First-principles data

At the PBEsol on r2SCAN geometries level, vacancy-mediated zinc diffusion in HfN (#225) (N-site substitutional–vacancy pair, vacancy also on the N site) (remark: not checked against measurements; activation energies built on it missed their lab check) shows a migration energy for three-dimensional diffusion of 3.51 eV and a highest saddle-point energy for solute jumps, relative to the most stable solute–vacancy pair of 3.51 eV.
According to harmonic transition-state theory on RPBE//rev-vdW-DF2, *Ti(N(CH₃)₂)2Cl₂ + *AlI₃ → *Ti(N(CH₃)₂)2Cl + *AlClI₃ on Al₃Ti(110) (Al-terminated) (remark: the program warned about an electronic state; only an estimate, as no saddle converged; further bonds break past the saddle) has a common logarithm of the rate constant of the forward reaction in s⁻¹ per site, at 200 °C and unit coverages of -2.3, a common logarithm of the rate constant of the forward reaction in s⁻¹ per site, at 300 °C and unit coverages of 0.5 and a common logarithm of the rate constant of the forward reaction in s⁻¹ per site, at 400 °C and unit coverages of 2.5.
At the r2SCAN on r2SCAN+rVV10 geometries level, the reaction Si-CH3 + H2O → Si-OH + CH4 of one molecule with one Si-CH3 bond in methylated silica glass (SiCOH) with equal numbers of methyl groups and Si atoms (simulation cell Si₂₂C₂₂O₃₃H₆₆) (site selected for a low-lying product state, Si–C distance 1.83 Å, first shell of 3 O and 1 C for the attacked Si, 3 H and 1 Si for the leaving C, Si–C–neighbor angles 108°, 111°, 113°) (remark: barely checked against measurements; the glass is a bond-switching model; probably about 0.2 eV too low, to judge by coupled cluster on molecules) shows a transition-state energy relative to the gas-phase molecule and pristine glass of 2.06 eV and a transition-state energy above the molecule's lowest state beside the bond of 2.01 eV.
According to r2SCAN on HSE06 geometries, chromium incorporated on the gallium sublattice (CrGa) in wurtzite GaN (charge +1, spin 1, about C3v symmetry, nucleus: N with 1 Cr at 1.88 Å and 3 Ga at 1.99 Å, 1.88 Å from the atom with the most spin, mean of 4 alike) has a CQ(¹⁴N) of 0.07 MHz and a Voronoi spin population of the atom of -0.013 electrons.